- SiO2/GaN(1-100) stack, N dangling bond (backed by three Ga) (charge 0; spin moment 1 μB; 1.0 Å into the GaN from the interface; nearest its centre are N at 0.0 Å, Ga at 1.9 Å and Ga at 1.9 Å) in a stack: PBEsol on HSE06 geometries (remark: atoms' shifts narrowly missed their lab check; one small model of the interface) defect-induced initial-state N 1s core-level shift for one atom 0.0 Å from the defect center 0.28 eV, mean initial-state Ga 2p core-electron binding energy shift (ΔCEBE) induced by the defect on 3 atoms lying 1.9 Å from its centre -0.05 eV, mean initial-state N 1s core-electron binding energy shift (ΔCEBE) induced by the defect on 2 atoms lying 3.0 Å from its centre 0.07 eV, mean initial-state N 1s core-electron binding energy shift (ΔCEBE) induced by the defect on 2 atoms lying 3.1 Å from its centre -0.01 eV, mean initial-state N 1s core-electron binding energy shift (ΔCEBE) induced by the defect on 3 atoms lying 3.2 Å from its centre -0.01 eV, defect-induced initial-state O 1s core-level shift for one atom 3.2 Å from the defect center 0.05 eV
- Al2SiO5/GaN(0001) stack, Ga dangling bond (backed by three N) with Ge in place of the Ga (charge +1; spin moment 1 μB; 0.9 Å into the GaN from the interface at the Ga face (0001) of GaN; nearest its centre are Ge at 0.0 Å, N at 1.9 Å and N at 1.9 Å) in a stack: PBEsol on HSE06 geometries (remark: atoms' shifts narrowly missed their lab check; one small model of the interface) defect-induced N 1s BE shift without final-state effects (one atom 1.9 Å from the defect center, 3rd highest signed value of the 3 site types there) 0.88 eV, initial-state contribution to the defect-induced N 1s binding-energy shift ΔEB of an individual atom 1.9 Å from the defect center (algebraically 2nd highest of 3 distinct shifts at that distance) 1.03 eV, defect-induced N 1s XPS binding energy shift in the initial-state approximation for the one atom of the highest-valued of 3 types located 1.9 Å from the center of the defect 1.15 eV, defect-induced initial-state O 1s core-level shift for one atom 3.1 Å from the defect center 0.67 eV, defect-induced Ga 2p BE shift without final-state effects (mean of 5 atoms 3.2 Å from the defect center, lower signed value of the 2 site types there) 0.51 eV, mean initial-state Ga 2p core-level shift (CLS) in binding energy due to the defect for 2 atoms at 3.2 Å from its centre (higher in value of 2 inequivalent sets there) 0.58 eV